potassium palladium phosphide (KPd₂P₂) (I4/mmm); BEEF-vdW; lowest optical phonon at the zone centre (negative if imaginary) 76.65 cm⁻¹
Y2ScAlN4 (Pmmm); DFT-HSE06; volume 12 Å³ per atom
Al₂GaAs₂Sb (Imm2), biaxial ε∥ = +2.4%, (010) plane; DFT-r2SCAN; calculated smallest direct gap 1.337 eV
PtPdNa₂P₂S₈ (Fmmm); DFT (LDA) (remark: doubtful: it includes the strain energy of another functional's geometry); energy of mixing from NaPdPS4 and NaPtPS4 in the I4/mcm structure -0.310 meV/atom